Calculated properties

| crystal | system | method | remark | distance between the attacked Si and the N of the molecule [Å] |
|---|---|---|---|---|
| OSG (SiCOH) with one methyl group per three Si atoms (modeled as Si₃₀C₁₀O₅₅H₃₀) | reaction Si-CH3 + NH3 → Si-NH2 + CH4 of one molecule with one Si-CH3 bond, product configuration for scission of one 1.83 Å bond selected as typical, originally with 3 O and 1 C on the attacked Si and 3 H and 1 Si on the outgoing C, whose other bonds lay at 108°, 112° and 113° to it | r2SCAN+rVV10 | the glass is a bond-switching model | 1.69 |
| a-SiCN:H with 39 at.% H (modeled as Si₃₆N₂₂C₂₈H₅₄) | reaction Si-CH3 + NH3 → Si-NH2 + CH4 of one molecule with one Si-CH3 bond, product configuration for scission of one 1.87 Å bond selected as typical, originally with 2 N and 2 C on the attacked Si and 3 H and 1 Si on the outgoing C, whose other bonds lay at 110°, 111° and 113° to it | r2SCAN+rVV10 | the glass is a bond-switching model | 1.73 |